Computed values

monoclinic O6 Pm2 Pr1 Rb3 (C2/m) / HSE06 (remark: 4f levels left out) / calculated band gap 4.85 eV
trigonal Au2 Ba1 Ca1 In2 (P-3m1) / r2SCAN / calculated band gap 0.00 eV